Calculated properties

We ran optB88-vdW//rev-vdW-DF2 on O3(a) → O2(a) + O(a) on the Rh(111) surface with a preadsorbed chlorine density of 6.0 atoms/nm² (surface cell area 1.01 nm²) (remark: the same calculation in rev-vdW-DF2 missed its lab check on clean surfaces' barriers; the saddle has no imaginary mode on a rigid slab; the saddle is mainly another motion than the bond's breaking) and found that its reverse barrier referenced to the products adsorbed separately is 2.18 eV and its transition-state energy referenced to the vapour-phase reactant is -2.22 eV.
We ran r²SCAN+rVV10//rev-vdW-DF2 on BH3(a) → BH2(a) + H(a) on the Mo(110) surface with a preadsorbed oxygen density of 10.7 atoms/nm² (surface cell area 1.12 nm²) (remark: the same calculation in rev-vdW-DF2 missed its lab check on clean surfaces' barriers; the layer rearranges into a higher form than its reference, and a lower one may exist; the layer rearranges into a lower form than its reference; the layer has a lower arrangement that the search missed; the barrier may be far too high, as the path may not begin at the reactant's lowest pose; the barrier may be too low, as DFT didn't follow the whole path) and found that its reverse barrier referenced to the products adsorbed separately is 1.15 eV.
When the reaction RuOF* → RuO* + F* on Ru(0001) precovered with 23.6 B per nm² (1.02 nm² cell) is calculated with RPBE//rev-vdW-DF2 (remark: the surface itself rearranges; the layer rearranges into a lower form than its reference; the layer has a lower arrangement that the search missed; the search may have missed a lower arrangement of the layer; only an estimate, as no saddle converged), the reverse barrier referenced to the products adsorbed separately is 1.16 eV.